Computed values

Compound & System & Method & Remark & Transition level above valence band of Si0.5Ge0.5 (0/-1) [eV] \\
\hline
O_i near the SiO2/Si0.5Ge0.5(001) interface, Si0.5Ge0.5 strained to Si & d = 2.4 Å from interface 1 into a-SiO2, bonding: 2 Si (q = 0), 2 Si (q = -2) & TASK & one site in one model; one charge is only metastable; the defect moves or rebonds away from this site; its depth differs with its charge; the same calculation in HSE06 missed its lab check & -0.53 \\